Computed values

We ran PBEsol ΔSCF on r2SCAN+rVV10 geometries on a surface Si atom (bonded to 3 Si, and to F of the adsorbate; 1.3 Å below the adsorbate-free surface's top heavy atom) beside reacted ClF3 (split into Cl (on Si) and 3 × F (on Si)) on (2×1)-reconstructed Si(100) surface with each dimer atom capped by one H (areal coverage of 0.85 per square nanometer) (remark: other products may be lower) and found that its Si 2p3/2 binding energy (referenced to the vacuum level of the adsorbate-free surface, calibrated to one measured line) is 105.00 eV and its Si 2p3/2 CLS relative to the substrate component is 1.00 eV.